compound, system, theory, avg. NN distance r_NN [Å], shortest bond length from Fe to its first coordination sphere [Å], maximum first-shell bond length around iron [Å]
hematite (iron sesquioxide), sheared by +3.38% between the [11-20] and [0001] axes, r2SCAN, 1.960, 1.955, 2.168